Simulation summary

| compound | symmetry | method | remark | E_f [eV/atom] |
|---|---|---|---|---|
| Zr4Se3S | C2 | DFT (r2SCAN) | - | -1.61 |
| Y2ScTi3Pt3 | Amm2 | rVV10+SOC | - | -0.79 |
| calcium stannate | Cmcm, orthorhombic | MACE-MPA-0 (machine-learned potential) | - | -2.38 |
| Cr3Ta4C7 | R3, rhombohedral | optB86b-vdW | doubtful: it includes the strain energy of another functional's geometry | -0.31 |
| K2Hg2SO3Cl4 | P21/m | r2SCAN+D4 | - | -1.46 |
| Zr3SiS8 | P-3m1, trigonal | r2SCAN+rVV10 | - | -1.50 |
| Zr2Ge | I4/mmm | DFT (PBEsol) | - | -0.77 |
| AlAu2Ti5 | I4/mmm, tetragonal | DFT (PBEsol) | - | -0.37 |